First-principles data

compound  case  theory  remark  result
3-atom Ir cluster on β-Si3N4(10-10) with 4.5 NH2 and 4.5 NH per nm²  lowest heaped or upright form  r2SCAN+rVV10  may include a change of the surface itself  shortest Ir-Ir distance within the cluster 2.30 Å; shortest distance to a surface N atom 2.15 Å; net Bader charge on the cluster -0.27 e; net Hirshfeld spin moment on the cluster 2.9 μB; adhesion energy against the free cluster frozen in this shape (positive if bound) 4.52 eV
Ir_4 cluster on the clean TiC(100) surface  lowest heaped or upright form  r2SCAN+rVV10  -  shortest Ir-Ir distance within the cluster 2.45 Å; shortest distance to a surface C atom 1.90 Å; net Bader charge on the cluster -0.77 e; net Hirshfeld spin moment on the cluster 2.6 μB; adhesion energy against the free cluster frozen in this shape (positive if bound) 11.17 eV
Ir_2 cluster on the clean ZrN(100) surface  lowest flat-lying form  r2SCAN+rVV10  -  shortest Ir-Ir distance within the cluster 2.64 Å; shortest distance to a surface N atom 1.97 Å; net Bader charge on the cluster -1.56 e; net Hirshfeld spin moment on the cluster 0.6 μB; adhesion energy against the free cluster frozen in this shape (positive if bound) 9.04 eV
Ir_2 on clean W-terminated WC(0001)  lowest flat-lying form  r2SCAN+rVV10  -  shortest Ir-Ir distance within the cluster 2.79 Å; shortest distance to a surface W atom 2.46 Å; net Bader charge on the cluster -1.58 e; net Hirshfeld spin moment on the cluster 0.0 μB; adhesion energy against the free cluster frozen in this shape (positive if bound) 12.18 eV
a 3-atom Ir cluster on bare wurtzite ZnO(10-10)  lowest flat-lying form  r2SCAN+rVV10  the flat form isn't level  shortest Ir-Ir distance within the cluster 2.37 Å; shortest distance to a surface O atom 2.01 Å; net Bader charge on the cluster 0.10 e; net Hirshfeld spin moment on the cluster 2.8 μB; adhesion energy against the free cluster frozen in this shape (positive if bound) 5.91 eV
Ir_6 on low-temperature (α) cristobalite SiO2(101), 4.9 Cl·nm⁻²  lowest heaped or upright form  r2SCAN+rVV10  -  shortest Ir-Ir distance within the cluster 2.34 Å; shortest distance to a surface Cl atom 2.41 Å; net Bader charge on the cluster -0.07 e; net Hirshfeld spin moment on the cluster 5.6 μB; adhesion energy against the free cluster frozen in this shape (positive if bound) 1.33 eV
supported Ir_4 cluster on a graphene sheet  lowest flat-lying form  r2SCAN+rVV10  -  shortest Ir-Ir distance within the cluster 2.37 Å; shortest distance to a surface C atom 2.12 Å; net Bader charge on the cluster 0.45 e; net Hirshfeld spin moment on the cluster 1.8 μB; adhesion energy against the free cluster frozen in this shape (positive if bound) 0.51 eV
Ir5 cluster on Cu(111)  lowest flat-lying form  r2SCAN+rVV10  the program warned about an electronic state  shortest Ir-Ir distance within the cluster 2.39 Å; shortest distance to a surface Cu atom 2.49 Å; net Bader charge on the cluster -0.99 e; net Hirshfeld spin moment on the cluster 4.0 μB; adhesion energy against the free cluster frozen in this shape (positive if bound) 11.61 eV
Ir3 cluster on defective freestanding 1L-MoS2, with 1 of every 16 top-face S atoms missing  lowest heaped or upright form  r2SCAN+rVV10  -  shortest Ir-Ir distance within the cluster 2.32 Å; shortest distance to a surface S atom 2.27 Å; net Bader charge on the cluster -0.16 e; net Hirshfeld spin moment on the cluster 0.8 μB; adhesion energy against the free cluster frozen in this shape (positive if bound) 6.73 eV
Ir5 cluster on Ru(0001)  lowest flat-lying form  r2SCAN+rVV10  -  shortest Ir-Ir distance within the cluster 2.58 Å; shortest distance to a surface Ru atom 2.48 Å; net Bader charge on the cluster -1.08 e; net Hirshfeld spin moment on the cluster 1.3 μB; adhesion energy against the free cluster frozen in this shape (positive if bound) 17.39 eV
a 4-atom Ir cluster on bare GaN(10-10)  lowest heaped or upright form  r2SCAN+rVV10  -  shortest Ir-Ir distance within the cluster 2.37 Å; shortest distance to a surface N atom 2.11 Å; net Bader charge on the cluster -0.02 e; net Hirshfeld spin moment on the cluster 2.0 μB; adhesion energy against the free cluster frozen in this shape (positive if bound) 8.37 eV
a 2-atom Ir cluster on bare RuO2(110)  lowest flat-lying form  DFT-PBEsol  the slab's magnetism may be an artefact  shortest Ir-Ir distance within the cluster 2.25 Å; shortest distance to a surface O atom 1.93 Å; net Bader charge on the cluster 0.66 e; net Hirshfeld spin moment on the cluster 0.0 μB; adhesion energy against the free cluster frozen in this shape (positive if bound) 5.82 eV
Ir3 cluster on Co(0001)  lowest heaped or upright form  RPBE  the heaped form may be barely stable, or a saddle  shortest Ir-Ir distance within the cluster 2.37 Å; shortest distance to a surface Co atom 2.33 Å; net Bader charge on the cluster -0.78 e; net Hirshfeld spin moment on the cluster 0.7 μB; adhesion energy against the free cluster frozen in this shape (positive if bound) 7.22 eV
Ir_2 cluster on the clean NiAl(110) surface  lowest heaped or upright form  r2SCAN+rVV10  -  shortest Ir-Ir distance within the cluster 2.28 Å; shortest distance to a surface Ni atom 2.34 Å; net Bader charge on the cluster -1.44 e; net Hirshfeld spin moment on the cluster 1.8 μB; adhesion energy against the free cluster frozen in this shape (positive if bound) 5.18 eV
a 4-atom Ir cluster on monolayer MoTe2  lowest heaped or upright form  r2SCAN+rVV10  -  shortest Ir-Ir distance within the cluster 2.42 Å; shortest distance to a surface Te atom 2.49 Å; net Bader charge on the cluster -1.31 e; net Hirshfeld spin moment on the cluster 1.6 μB; adhesion energy against the free cluster frozen in this shape (positive if bound) 8.38 eV
Ir3 cluster adsorbed on Si(111) with 1 ML H (H to top Si atom ratio of 1:1)  lowest form found, including any reaction with the surface  r2SCAN+rVV10  it reacts with the surface, and a lower structure may well be missing  shortest Ir-Ir distance within the cluster 2.86 Å; shortest distance to a surface H atom 1.60 Å; net Bader charge on the cluster -4.11 e; net Hirshfeld spin moment on the cluster 0.0 μB; adhesion energy against the free cluster frozen in this shape (positive if bound) 14.57 eV
a 3-atom Ir cluster on hydroxylated α-Al2O3(0001), with 15.3 bridging OH per nm²  lowest heaped or upright form  r2SCAN+rVV10  -  shortest Ir-Ir distance within the cluster 2.32 Å; shortest distance to a surface H atom 2.16 Å; net Bader charge on the cluster -0.07 e; net Hirshfeld spin moment on the cluster 4.9 μB; adhesion energy against the free cluster frozen in this shape (positive if bound) 3.02 eV
a 4-atom Ir cluster on Mo(110)  lowest heaped or upright form  r2SCAN+rVV10  -  shortest Ir-Ir distance within the cluster 2.49 Å; shortest distance to a surface Mo atom 2.40 Å; net Bader charge on the cluster -2.21 e; net Hirshfeld spin moment on the cluster 0.0 μB; adhesion energy against the free cluster frozen in this shape (positive if bound) 16.42 eV
Ir3 cluster on W(110)  lowest flat-lying form  r2SCAN+rVV10  -  shortest Ir-Ir distance within the cluster 2.75 Å; shortest distance to a surface W atom 2.44 Å; net Bader charge on the cluster -2.42 e; net Hirshfeld spin moment on the cluster 0.0 μB; adhesion energy against the free cluster frozen in this shape (positive if bound) 18.39 eV
Ir5 cluster on Rh(111)  lowest heaped or upright form  DFT-PBEsol  -  shortest Ir-Ir distance within the cluster 2.50 Å; shortest distance to a surface Rh atom 2.49 Å; net Bader charge on the cluster -0.09 e; net Hirshfeld spin moment on the cluster 0.0 μB; adhesion energy against the free cluster frozen in this shape (positive if bound) 13.25 eV